Compound & Space group & Theory & Mean atomic volume [A^3/atom] \\
\hline
Sn$_{5}$S$_{2}$Se$_{2}$Te & No. 160 & r2SCAN meta-GGA & 27.7 \\
spinel cadmium aluminate & - & r2SCAN meta-GGA & 10.5 \\